DFT results

crystal & system & theory & ¹⁴N HFC principal value A$_{ii}$ (lowest in magnitude) [MHz] & intermediate-magnitude principal value of the ¹⁴N hyperfine tensor [MHz] & largest-magnitude principal component of the nitrogen-14 hyperfine interaction [MHz] & core polarisation term of the ¹⁴N isotropic HFCC [MHz] \\
\hline
β-Si$_{3}$N$_{4}$ & N-site C paired with Si-site B, charge -1, spin 1/2, on the N site with 3 Si at a mean 1.73 Å, about Cs symmetry, nucleus: N with 1 B at 1.62 Å and 2 Si at 1.71 to 1.72 Å, 2.65 Å from the atom with the most spin, mean of 2 alike & HSE06 & 6.34 & 6.38 & 9.82 & -0.88 \\